optB88-vdW//rev-vdW-DF2 predicts that the reaction cyclo[CH(SiH)CHCHCHCH]* → (Cp)* + SiH* on Sc/Si-terminated ScSi(010) (axes c < a < b) (remark: not checked against measurements; the program warned about an electronic state) has a reaction energy (each species adsorbed separately) of -1.35 eV.

ωB97M-V//r2SCAN+rVV10 with a CCSD(T) cluster correction gives the reaction SnH3* → SnH* + H2(g) (elimination from an adsorbed fragment; the group's H leaves with one of its own H atoms) at two bonded surface atoms (Ge-SnH3 and Ge-H) on otherwise H-saturated Ge(110) (1.36 nm² cell) (remark: not checked against measurements; the surface rearranged as it relaxed) a reaction energy (to the separated products) of 0.58 eV, a reaction energy (to the adsorbed products, before desorption) of 0.48 eV and a desorption energy of the gaseous product of 0.10 eV.

r2SCAN+rVV10//rev-vdW-DF2 predicts that Rh(CH2CHCH2)3(ad) + H(ad) → Rh(CH2CHCH2)2(ad) + CH3CHCH2(ad) on RhSi(011) (MnP prototype, Si termination, b < a < c) (remark: this method puts whole depositions too far uphill) has a reaction energy (each species adsorbed separately) of -2.39 eV.

PBE0-D3(BJ) on r2SCAN+rVV10 geometries gives the reaction Si-N + H2O → Si-OH + H-N of one molecule with one Si-N bond in a-Hf2Si2O5N2 (at one 1.69 Å bond picked as typical, with the attacked Si bonded to 3 O and 1 N, and the leaving N to 2 Si and 1 Hf at angles of 121° and 139° to the bond) (remark: the same calculation in r2SCAN+rVV10 missed its lab check on reaction energies; a learned potential made the glass; other bonds change too; the search is unsure in glasses with a metal; the attacked bond doesn't fully break) a reaction energy (from the free gas and the empty glass, negative if favourable) of 0.36 eV.

r2SCAN on r2SCAN+rVV10 geometries predicts that the reaction Si-O + NH3 → Si-NH2 + H-O of one molecule with one Si-O bond in organosilicate glass (SiCOH) with one methyl group to three Si (modelled as Si30C10O55H30) (at one 1.61 Å bond picked as typical, with the attacked Si bonded to 4 O, and the leaving O to 2 Si at an angle of 132° to the bond) (remark: the same calculation in r2SCAN+rVV10 missed its lab check on reaction energies; the glass is a bond-switching model) has a reaction energy (from the free gas and the empty glass, negative if favourable) of 1.16 eV.

rev-vdW-DF2//r2SCAN+rVV10 gives the etch step (*Si)SiF3 + HCl(g) → *SiH + SiClF3(g) (HCl breaking the last Si-Si back bond; once the site has reacted with 2 F2) on F-terminated Si(111) (one F per surface Si atom) (1.15 nm² cell) (remark: not checked against measurements; an adsorbed atom starts beneath the surface; may include the relief of strain in an etched pit; other bonds change too; the product probably lies well above its usual form) a reaction energy (from the separated reactants to the separated products) of -0.70 eV.

optB88-vdW//r2SCAN+rVV10 gives the reaction Ru(chd)(CO)3 → Ru(chd)(CO)2* + CO (Ru(chd)(CO)3 = tricarbonyl(1,3-cyclohexadiene)ruthenium) on AlN(0001) with 3/4 ML NH2 and 1/4 ML NH3 on the top-layer Al atoms (1.00 nm² cell) (remark: not checked against measurements; the polar slab has an unscreened field) a reaction energy (from the separated reactants to the adsorbed products) of 1.24 eV, a reaction energy (from the separated reactants to the separated products) of 1.50 eV and a desorption energy of the gaseous product of 0.25 eV.

rev-vdW-DF2//r2SCAN+rVV10 predicts that the reaction SiH3* → SiH2* + H* (decomposition of an adsorbed fragment; the group's H moves to a surface Si atom that is three or more bonds from its site, and its Si atom bonds to a surface Si atom that is two bonds from its site) at the two atoms of one dimer (Si-SiH3 and Si-H) on otherwise clean Si(001)-2×1 in which one P atom sits in the nearest like top site that has no bond to the site (2.36 nm² cell) (remark: not checked against measurements; a bare dimer is flat rather than buckled in some state) has a reaction energy of -0.34 eV and a reaction energy (to the product, at the best site found) of -0.74 eV.

r2SCAN+rVV10//rev-vdW-DF2 predicts that the reaction C2H6* → C2H5* + H* on Al-terminated Al3Ta(110) (remark: not checked against measurements) has a reaction energy (each species adsorbed separately) of 0.64 eV.

optB88-vdW//rev-vdW-DF2 predicts that the reaction Al(CH3CH(CH2)CH3)3F* + TiF3* → Al(CH3CH(CH2)CH3)2F* + Ti(CH3CH(CH2)CH3)F3* on Al-terminated γ-TiAl(110) (remark: this method puts whole depositions too far uphill) has a reaction energy (each species adsorbed separately) of -0.62 eV.

r2SCAN+rVV10//rev-vdW-DF2 predicts that the conversion of adsorbed Ti(NH)Cl4 to adsorbed Ti(HCl)NCl3 on the N/Ti-terminated TiN(100) surface (remark: this method puts whole depositions too far uphill) has a reaction energy (each species adsorbed separately) of 1.48 eV.

RPBE//rev-vdW-DF2 gives the reaction SiN(CH3)2* + H* → HN(CH3)2* + Si* on Si-terminated hexagonal MoSi2(10-11) (remark: not checked against measurements) a reaction energy (each species adsorbed separately) of 0.34 eV.

optB88-vdW//r2SCAN+rVV10 gives the reaction O-[C3H9Si]* + Hf(NMe2)4 → O-Hf(NMe2)3* + [C3H9Si]NMe2 (Hf(NMe2)4 = tetrakis(dimethylamido)hafnium) at a full inhibitor layer of chlorotrimethylsilane (bound by SiMe3Cl + H* → SiC3H9* + HCl; 2.5 per nm²) on amorphous HfO2 with 6.7 OH per 100 Å² of surface (1.19 nm² cell) (remark: not checked against measurements; one patch of a glass that a learned potential made; other bonds change too) a reaction energy (from the separated reactants to the adsorbed products) of -0.55 eV and a reaction energy (from the separated reactants to the separated products) of -0.22 eV.

PBE0-D3(BJ) on r2SCAN+rVV10 geometries gives the reaction Al-O + NH3 → Al-NH2 + H-O of one molecule with one Al-O bond in a-Zr2Al2O7 (at one 1.85 Å bond picked as typical, with the attacked Al bonded to 6 O, and the leaving O to 2 Al and 1 Zr at angles of 111° and 114° to the bond) (remark: the same calculation in r2SCAN+rVV10 missed its lab check on reaction energies; a learned potential made the glass; other bonds change too; the search is unsure in glasses with a metal; the attacked bond doesn't fully break) a reaction energy (from the free gas and the empty glass, negative if favourable) of 1.30 eV.

r2SCAN+rVV10 predicts that the reaction O-H* + MoCl5 → O-MoCl4* + HCl at a full inhibitor layer of butanethiol (bound by BuSH + OH* → C4H9S* + H2O; 4.1 per nm²), less one molecule per cell, on amorphous MoO3 with 4.1 OH/nm² (model of the native oxide on Mo) (1.46 nm² cell) (remark: not checked against measurements; one patch of a glass that a learned potential made) has a reaction energy (from the separated reactants to the separated products) of -0.18 eV.

rev-vdW-DF2 gives WO(OH)(ads) → WO2(ads) + H(ads) on Si-terminated tetragonal WSi2(112) (remark: this method puts whole depositions too far uphill; the surface itself rearranges) a reaction energy (each species adsorbed separately) of -0.61 eV.

rev-vdW-DF2 gives Ta(CH3O)3(a) → Ta(CH3O)2(a) + CH3O(a) at the Si-terminated TaSi2(10-12) surface (remark: this method puts whole depositions too far uphill; the surface itself rearranges) a reaction energy (each species adsorbed separately) of -0.31 eV.

r2SCAN+rVV10//rev-vdW-DF2 gives the dissociation of adsorbed SiH4 into adsorbed SiH3 and H on Br-precovered Mo(110) (3.6 Br atoms per nm²) (1.12 nm² cell) (remark: not checked against measurements; an adsorbed state may be short-lived; it may split as it lands) a reaction energy (each species adsorbed separately) of -0.57 eV.

r2SCAN+rVV10//rev-vdW-DF2 predicts that the reaction SiBr3N(CH3)2* → N(CH3)2* + SiBr3* on Si-terminated NbSi2(10-12) (remark: not checked against measurements) has a reaction energy (each species adsorbed separately) of -1.11 eV.

r2SCAN+rVV10 gives the reaction Si-H + H2 → Si-H + H2 of one molecule with one Si-H bond in amorphous SiC:H dielectric whose H atomic fraction is 42% (represented by Si40C44H60) (at one 1.5 Å bond picked for a low product, with the attacked Si bonded to 1 H and 3 C, and the leaving H to 1 Si) (remark: this method missed its lab check on reaction energies; the glass is a bond-switching model; an exchange, so it measures only a rearrangement of the glass) a reaction energy (from the free gas and the empty glass, with the by-product removed to the gas, negative if favourable) of 0.00 eV.

RPBE//rev-vdW-DF2 gives the reaction AlH2(Me-amd)* → AlH(Me-amd)* + H* on Al/Co-terminated CoAl(110) (Me-amd: N,N'-dimethylacetamidinate) (remark: this method puts whole depositions too far uphill) a reaction energy (each species adsorbed separately) of -0.10 eV.

HSE06-D3(BJ)//r2SCAN+rVV10 gives the reaction N-H* + WOCl4 → N-WCl4(OH)* on amorphous Si3N4, surface groups: 4.3 NH2/nm² + 4.3 NH/nm² (1.16 nm² cell) (remark: not checked against measurements; its edge-sharing tetrahedra may be unusually reactive; one patch of a glass that a learned potential made; other bonds change too; the slab has a lower form) a reaction energy (from the separated reactants to the adsorbed products, with the surface annealed) of -1.90 eV.

r2SCAN+rVV10//rev-vdW-DF2 gives the reaction NH* → H* + N* on Co/Si-terminated CoSi2(110) (remark: not checked against measurements) a reaction energy (each species adsorbed separately) of 0.80 eV.

rev-vdW-DF2 predicts that the step Rh(c-CCHCHCHCH)(CO)2(ad) → Rh(CO)2(ad) + c-CCHCHCHCH(ad) at the Al/Rh-terminated (110) face of RhAl (remark: this method puts whole depositions too far uphill) has a reaction energy (each species adsorbed separately) of 0.14 eV.